Calculated properties

Calculations on Fm-3m Co(100) on P-3m1 Cs2PtC2(11-20) with r²SCAN+rVV10 with HSE06 band edges (remark: this method failed a lab check: a barrier's change between two metals on one substrate) yield an Ec − EF at the interface of 0.67 eV and an EF − Ev at the interface of 0.85 eV.
With r²SCAN+rVV10, we obtain for TiN(001) on Sr-ended SrVO3(001) (cubic perovskite structure) (remark: the interface didn't stay intact; this method failed its lab check) an interface separation energy of 0.81 J m-2, a Wad (capped at 2γ_metal) of 0.81 J m-2 and an angle of contact of 123 °.
Calculations on Cmce Bi2TeO6(010) on C2221 Y3TaO7(010) with r²SCAN+rVV10 yield a work of separation per unit area of 1.65 J m-2, a minimum distance across the interface d_min of 2.11 Å and an interface dipole Δ of 0.44 eV.
With r²SCAN+rVV10 with HSE06 band edges, we obtain for Pnma BaH2(001) on Fm-3m MgO(100) a valence band offset ΔEv (positive if lower in MgO) of 1.13 eV and a conduction band offset ΔEc (positive if lower in MgO) of -1.68 eV.
Calculations on TaNi2Ga on Si(110) with r²SCAN with HSE06 band edges (remark: this method failed its lab check) yield an Ec − EF at the interface of 0.45 eV and an EF − Ev at the interface of 0.67 eV.
Calculations on a HfSiS(001)/Mg3BN3(10-12) stack with r²SCAN+rVV10 yield a minimum distance across the interface d_min of 1.96 Å and an interface dipole Δ of 0.71 eV.
Calculations on Ge(001) contacted by TiAl with r2SCAN yield a specific interface energy γi of 0.42 J m-2.
Calculations on CuAu(101) on a ScN(001) substrate with r²SCAN+rVV10 with HSE06 band edges yield an Ec − EF at the interface of -0.10 eV.
Calculations on BiOBr(001) on top of MgF2(110) with r²SCAN+rVV10 with HSE06 band edges yield a valence band offset ΔEv (positive if lower in MgF2) of 3.33 eV.
With r²SCAN+rVV10 with HSE06 band edges, we obtain for MgAl2Se4 on MoTe2 a conduction band offset ΔEc (positive if lower in MoTe2) of 0.425 eV.
With r²SCAN+rVV10, we obtain for a Ta3B2(110)/NbAu2(11-20) stack a work of separation per unit area of 5.00 J m-2, a minimum distance across the interface d_min of 2.73 Å and a work function difference (Ta3B2 minus NbAu2) of -0.29 eV.
With r²SCAN+rVV10, we obtain for Ag(001) on In2O3(0001) (corundum structure) an equilibrium interfacial distance d0 of 2.11 Å.
Calculations on Pt2Si on Si(110), with segregated Al with r2SCAN yield a specific interface energy γi of 0.36 J m-2.
With r²SCAN with HSE06 band edges, we obtain for Ge(111) contacted by PdH (remark: this method failed its lab check) an Ec − EF at the interface of 0.60 eV and an EF − Ev at the interface of 0.05 eV.
With r2SCAN, we obtain for SiGe(110) contacted by ZrRh3 a specific interface energy γi of -0.72 J m-2.
Calculations on monolayer W0.75Mo0.25Se2 stacked on monolayer HfNCl with r²SCAN+rVV10 with HSE06 band edges yield a conduction band offset ΔEc (positive if lower in HfNCl) of 0.504 eV.
With r²SCAN+rVV10, we obtain for an YPt2(110)/rhombohedral LaAlO3(10-14) stack (remark: this method failed a lab check: work of separation) a work of separation per unit area of 2.03 J m-2.
With r2SCAN, we obtain for Hf5Si3 on Si(110) a specific interface energy γi of 1.04 J m-2.
Calculations on the Al0.0625In0.9375P–InP0.5625As0.4375 heterointerface grown on InP(110) with HSE06 with spin–orbit coupling yield a conduction band offset ΔEc (positive if lower in Al0.0625In0.9375P) of -0.215 eV, a valence band offset ΔEv (positive if lower in InP0.5625As0.4375) of -0.333 eV, a calculated energy gap of Al0.0625In0.9375P of 1.468 eV and a calculated energy gap of InP0.5625As0.4375 of 0.919 eV.
Calculations on CdTe(001) contacted by ZrIr2 with r²SCAN with HSE06 band edges (remark: this method failed its lab check) yield an Ec − EF at the interface of 0.81 eV and an EF − Ev at the interface of 0.43 eV.
With r²SCAN+rVV10, we obtain for a La2Si2O7(001)/WN(10-10) stack (remark: this method missed its lab check) an out-of-plane ε∞ of the film of 3.27.
With r²SCAN+rVV10 with HSE06 band edges, we obtain for CoO(100) on top of Al4CO4(010) a valence band offset ΔEv (positive if lower in Al4CO4) of 2.56 eV and a conduction band offset ΔEc (positive if lower in Al4CO4) of 0.96 eV.
With r²SCAN+rVV10 with HSE06 band edges, we obtain for a CoPt(001) contact on Cu2CdGeTe4(001) (remark: this method failed a lab check: a barrier's change between two metals on one substrate) an Ec − EF at the interface of -0.04 eV and an EF − Ev at the interface of 0.56 eV.
Calculations on Mo0.75W0.25Se2 on WTeS with r²SCAN+rVV10 yield an interlayer binding energy of 17.54 meV/Å², an interlayer distance d of 3.429 Å and an interface dipole Δ of -0.034 eV.